Computed values

When hexagonal Zr₃IrCoNiAl₃ in #174 is calculated with PBEsol, the average DOS within approximately ±0.2 eV of the Fermi level is 0.521 states/eV per atom, the Hill shear modulus is 70.87 GPa, the Hill-averaged Young's modulus is 185.4 GPa, the C11 is 252.6 GPa, the C12 is 92.61 GPa and the C13 is 140.3 GPa. We ran r2SCAN on rhombohedral V₂AlC (vanadium aluminum carbide) in #166 and found that its average DOS within approximately ±0.2 eV of the Fermi level is 0.858 states/eV per atom, its mean Fermi speed is 2.489 10⁵ m/s, its unscreened plasma energy averaged over polarisation directions is 3.947 eV, its basal-plane Drude plasma energy ħω_p is 3.985 eV, its direction-averaged resistivity scaling figure of merit (ρ0λ) is 9.491 10⁻¹⁶ Ω m² and its in-plane ρ0 × λ (⊥ c) is 9.075 10⁻¹⁶ Ω m².